Simulation summary

formula; case; theory; remark; average Zr polar off-centering along a [Å]; average polar shift of Zr in the b direction [Å]; site-averaged Zr polar displacement δc [Å]; point-charge polarization with formal ionic charges [μC/cm²]
layered Ruddlesden-Popper perovskite Ca3Zr2O7; fully relaxed, space group Cmc2_1, axes of the ideal Ruddlesden-Popper cell with a ≤ b; LDA; not checked against measurements; 0.045; 0.045; 0.000; 16.3